Simulation summary

- YCoGe in Pnma: r²SCAN density 6.83 g/cm³, energy above competing phases 26 meV/atom, cohesive energy 4.87 eV/atom, states at Fermi level 0.46 per eV per atom
- SbPCl4F6 in P4/n: r²SCAN+D4 density 2.91 g/cm³, energy above competing phases 135 meV/atom